{"formula": "rhombohedral Ru₂La₃", "sg": "No. 167", "case": "neutral Hᵢ defect, 30-atom simulation cell", "xc": "hybrid DFT (HSE06)", "remark": "doubtful: the cells may differ in a second way, such as a distortion that only some of them made, so their differences needn't come from the stated change", "DOS near EF (about ±0.4 eV) [states/eV per atom]": 0.429}
{"formula": "hexagonal Al₂C", "sg": "No. 194", "case": "Zn_Al defect, 1 out of 36", "xc": "HSEsol+SOC", "DOS near EF (about ±0.4 eV) [states/eV per atom]": 0.071}
{"formula": "trigonal NiCo₂VSi₅", "sg": "No. 156", "case": "Ge_Si defect (site 1 of 5), 1 out of 20", "xc": "DFT-PBEsol", "DOS near EF (about ±0.4 eV) [states/eV per atom]": 0.312}
{"formula": "monoclinic Cu₃AgCo₃", "sg": "No. 8", "xc": "v2-sregTM", "DOS near EF (about ±0.4 eV) [states/eV per atom]": 0.622, "spin polarization P close to the Fermi level [%]": -52.91, "maximum spin magnetic moment on a single atom [μ_B]": 1.776}
{"formula": "orthorhombic Al₄Cu₂NiRu", "sg": "No. 38", "xc": "hybrid DFT (HSE06)", "DOS near EF (about ±0.4 eV) [states/eV per atom]": 0.228}
{"formula": "orthorhombic Nb₅Ta₇", "sg": "No. 65", "case": "Cr_Nb defect (site 3 of 3), 1 out of 10", "xc": "MS-B86bl", "DOS near EF (about ±0.4 eV) [states/eV per atom]": 1.336}
{"formula": "tetragonal Ti₂Ge", "sg": "No. 129", "xc": "TM", "DOS near EF (about ±0.4 eV) [states/eV per atom]": 0.893}
{"formula": "tetragonal Pd₅YTe", "sg": "No. 123", "case": "neutral Yᵢ defect, 28-atom simulation cell", "xc": "OFR2", "DOS near EF (about ±0.4 eV) [states/eV per atom]": 0.371}
{"formula": "hexagonal Co₇Ge₂Si₂", "sg": "No. 187", "case": "neutral Geᵢ defect, 33-atom simulation cell", "xc": "DFT-PBEsol", "DOS near EF (about ±0.4 eV) [states/eV per atom]": 0.992, "maximum spin magnetic moment on a single atom [μ_B]": 0.000}
{"formula": "trigonal Mo₃TaCN₃", "sg": "No. 156", "case": "Si_C defect, 1 out of 4", "xc": "rMS-RPBEl", "remark": "doubtful: the average over energy may be far from the value at the Fermi level itself, and can even change the other way", "DOS near EF (about ±0.4 eV) [states/eV per atom]": 0.321}
{"formula": "pašavaite (Pb₂Pd₃Te₂)", "xc": "DFT (r2SCAN)", "DOS near EF (about ±0.4 eV) [states/eV per atom]": 0.306}
{"formula": "monoclinic RhNb", "sg": "No. 10", "case": "Co_Rh defect (site 2 of 2), 1 out of 12", "xc": "r2SCAN+SOC", "DOS near EF (about ±0.4 eV) [states/eV per atom]": 0.907}
{"formula": "trigonal AlIn₅N₄P₂", "sg": "No. 156", "case": "Zn_In defect (site 5 of 5), doped with 20% zinc", "xc": "WC", "DOS near EF (about ±0.4 eV) [states/eV per atom]": 0.146}
{"formula": "cubic Pd₁₃Te₃", "sg": "No. 227", "case": "S_Te defect (site 2 of 2), 1 out of 6", "xc": "r2SCAN+SOC", "DOS near EF (about ±0.4 eV) [states/eV per atom]": 0.613}
{"formula": "Zr5N5O2", "sg": "C2/m", "case": "neutral Zr vacancy (next to 5 N and 2 O), 36-atom cell", "xc": "HSEsol", "DOS near EF (about ±0.4 eV) [states/eV per atom]": 0.102}
{"formula": "hexagonal Ga₃Zr₅", "sg": "No. 193", "xc": "DFT (r2SCAN)", "DOS near EF (about ±0.4 eV) [states/eV per atom]": 0.870}
{"formula": "hexagonal Y₅Ge₃", "sg": "No. 193", "case": "Sc_Ge defect, doped with 16.7% scandium", "xc": "rMS-RPBEl", "DOS near EF (about ±0.4 eV) [states/eV per atom]": 0.840}
{"formula": "orthorhombic Co₄Rh₂Ir", "sg": "No. 44", "xc": "BEEF-vdW", "DOS near EF (about ±0.4 eV) [states/eV per atom]": 1.323, "spin polarization P close to the Fermi level [%]": -23.98, "maximum spin magnetic moment on a single atom [μ_B]": 1.743}
{"formula": "tetragonal GeSiC", "sg": "No. 119", "case": "As_Si defect, 1 out of 10", "xc": "DFT-PBEsol", "DOS near EF (about ±0.4 eV) [states/eV per atom]": 0.143}
{"formula": "HfZr2PtTe8", "sg": "P3m1", "case": "Se substituting for Te (site 3 of 8), 1 in 32", "xc": "GAM", "DOS near EF (about ±0.4 eV) [states/eV per atom]": 0.282}
{"formula": "trigonal YSr₂S₃", "sg": "No. 164", "case": "neutral Xeᵢ defect, 24-atom simulation cell", "xc": "DFT-PBEsol", "DOS near EF (about ±0.4 eV) [states/eV per atom]": 0.241}
{"formula": "tetragonal Ni₁₀Fe₂AsP", "sg": "No. 139", "xc": "mBEEF", "DOS near EF (about ±0.4 eV) [states/eV per atom]": 0.505, "spin polarization P close to the Fermi level [%]": -35.40, "maximum spin magnetic moment on a single atom [μ_B]": 3.358}
{"formula": "CuAl2-type FeGe₂", "case": "Cr_Fe defect, 1 out of 8", "xc": "DFT-PBEsol", "DOS near EF (about ±0.4 eV) [states/eV per atom]": 0.578, "spin polarization P close to the Fermi level [%]": -19.31, "maximum spin magnetic moment on a single atom [μ_B]": 1.340}
{"formula": "trigonal Al₄Mo₃Ti₅N₄", "sg": "No. 156", "case": "Cd_Al defect (site 1 of 4), doped with 25% cadmium", "xc": "rMS-RPBEl", "DOS near EF (about ±0.4 eV) [states/eV per atom]": 0.577}